Calculated properties

Ni6Au4PdMn (space group Pmm2, no. 25)
functional: BEEF-vdW
net magnetic moment: 0.54 μB/atom

GaNiRuMg (space group F-43m, no. 216), neutral Ni antisite on the Ru site, supercell of 32 atoms
functional: mBEEF
density of states within about 0.4 eV of the Fermi level: 0.373 states/eV per atom